When PdZn (Pmmn) is calculated with PBEsol, the density of states within about 0.2 eV of the Fermi level is 0.323 states/eV per atom, the mean Fermi velocity is 8.130 10⁵ m/s, the shear modulus (Hill average) is 34.80 GPa, the Young's modulus (Hill average) is 96.88 GPa, the Poisson's ratio (Hill average) is 0.392 and the longitudinal speed of sound in a polycrystal is 4.392 km/s.
When hafnium nickel silicide (HfNiSi3) (Cmmm, No. 65) is calculated with HSE06, the density of states within about 0.2 eV of the Fermi level is 0.148 states/eV per atom.
When GeNi6Ga (P4/mmm, No. 123) is calculated with r2SCAN, the density of states within about 0.2 eV of the Fermi level is 0.566 states/eV per atom, the spin polarisation near the Fermi level is -68.49 % and the largest spin moment on one atom is 0.313 μB.
We ran r2SCAN on the Yb-Ru-In compound YbRuIn2 (Cmcm, No. 63) (remark: doubtful) and found that its density of states within about 0.2 eV of the Fermi level is 1.919 states/eV per atom.